formula & case & method & remark & result & experiment \\
\hline
Ca and Si co-doped wurtzite AlN (16.7% and 16.7% of cation sites, respectively) & (0001) epitaxial film, -3% biaxial strain, alloy modeled by one Al32Ca8Si8N48 SQS & DFT-LDA & the same calculation in r2SCAN+rVV10 missed its lab check; functionals disagree widely & electromechanical coupling kt² 1.8 % & - \\
4H-SiC & Ti substituting for C (Ti_C), lattice site of multiplicity 2 and Wyckoff letter b, bonded to 4 Si, bond lengths averaging 1.88 Å & r2SCAN with HSE06 band edges & less sure for a partly filled d or f shell; a charge may not be stable; the host's gap may be too narrow; this method missed its lab check & transition level above valence band (0/-1) 3.05 eV; transition level below conduction band (0/-1) 0.08 eV & SiC (4H, P63mc): defect level below the conduction band = 0.11 eV (for Ti, acceptor, shallower of two Ti levels), defect level below the conduction band = 0.17 eV (for Ti, acceptor, deeper of two Ti levels) \\
H/Si(100)-(2×1) at one H per dimer atom & AsH3 adsorbed, lateral cell area: 1.18 nm² & transition-state theory on HSE06-D3(BJ)//r2SCAN+rVV10 & not checked against measurements & log10 of the rate constant of molecular desorption in s⁻¹ (150 °C) 11.9; log10 of the rate constant of molecular desorption in s⁻¹ (250 °C) 12.4; log10 of the rate constant of molecular desorption in s⁻¹ (350 °C) 12.7; log10 of the rate constant of molecular desorption in s⁻¹ (450 °C) 12.9 & - \\
perfect crystal of fcc Cu & smallest cell, too small to slip, elongated along the normal to (111) at 0 K without lateral cell relaxation or shear, tensile stress counted positive & RPBE & - & normal stress (at 18% strain) 18.4 GPa; normal stress (at 21% strain) 18.8 GPa; normal stress (at 21.75% strain) 18.8 GPa; normal stress (at 22.5% strain) 18.8 GPa; normal stress (at 24% strain) 18.7 GPa; normal stress (at 27% strain) 18.0 GPa & - \\
F⁻ attack on a Hf(OH)3-OHf(OH)3 cluster representing HfO2 with Hf–O bond rupture in aqueous medium & 1 further explicit water, etchant at 1 mol/L, a path on which the metal first binds the new group & ωB97M-V/SMD//B3LYP-D4 & this method missed its lab check; the metal has fewer neighbors than in many solids, so may react far more easily than its film; the metal may hold too few waters; with so few waters the separated reactants lie too high, so the etchant seems too reactive; ωB97M-V's barriers on metals are below measured ones; forms with a further bridge, which can be much lower, were left out & Gibbs energy barrier at 25 °C (largest rise from the reactants or any minimum reached first) 64.2 kJ/mol; log10 of the Eyring rate per bond in s⁻¹ (25 °C, 1 mol/L of etchant) 1.6 & - \\
gas-phase dissociation GaH3(OMe2) → GaH3 + Me2O & - & CCSD(T)//ωB97X-D3(BJ) & not checked against measurements & bond dissociation energy at 0 K 0.69 eV & - \\
Si5H12 adsorbed on α-cristobalite SiO2(101) with 4.9 single silanols per nm² & coverage 0.61 per nm², intact & HSE06-D3//r2SCAN+rVV10 & the same calculation in r2SCAN+rVV10 missed its lab check & adsorption energy (negative if bound) -0.70 eV & - \\
an O dangling bond (backed by one Si) with added H near the interface of SiO2 on Si(110) & 5.8 Å into the amorphous SiO2 from interface 1 & r2SCAN meta-GGA & one site in one model; a lower structure may be missing; the same calculation in HSE06 missed its lab check & binding energy (positive if bound) relative to a free H atom (Fermi level at the VBM of Si) 4.76 eV; binding energy (positive if bound) relative to a free H atom (Fermi level at mid-gap of Si) 4.38 eV; binding energy (positive if bound) relative to a free H atom (Fermi level at the CBM of Si) 4.00 eV & - \\
reaction MoH(NH3)Cp2* → MoHCp2* + NH3* on Mo/N-terminated β-Mo2N(001) & - & rev-vdW-DF2 & - & Mo-N distance in the transition state (breaking bond) 3.46 Å; magnitude of the transition state's imaginary frequency (rigid slab) 78 cm-1; net Bader charge on the adsorbate in the transition state -1.66 e; zero-point correction to the forward barrier -0.09 eV & - \\
β-Si3N4 & vacancy–H complex (V_N–H_i), charge -2, Cs symmetry, local vibrational mode: the only one, mainly a stretch of Si-H & r2SCAN meta-GGA & - & share of the mode's kinetic energy (on the defect's H) 0.97; share of the mode's kinetic energy (on a Si 1.54 Å from the defect's H) 0.02; angle of the motion from the c axis (for the defect's H) 90 degrees & - \\
splitting of chemisorbed SiHCl3 into adsorbed SiCl3 and a hydrogen adatom on Si-terminated C54-type TiSi2(111) & - & harmonic transition-state theory on r2SCAN+rVV10//rev-vdW-DF2 & the same calculation in rev-vdW-DF2 missed its lab check on barriers; an adsorbed state has a lower form, perhaps behind a barrier; a pose with a barely broken bond is lower; an earlier saddle may be higher; only an estimate, as no saddle converged & log10 of the forward rate constant in s⁻¹ (200 °C) 12.4; log10 of the forward rate constant in s⁻¹ (300 °C) 12.3; log10 of the forward rate constant in s⁻¹ (400 °C) 12.3 & - \\
cleavage of bromine from surface-bound SiBr3, with SiBr2 and Br both staying adsorbed, on TaSi2(10-12) terminated by silicon & - & rev-vdW-DF2 & this method missed its lab check & activation barrier from the adsorbed reactant 0.16 eV & - \\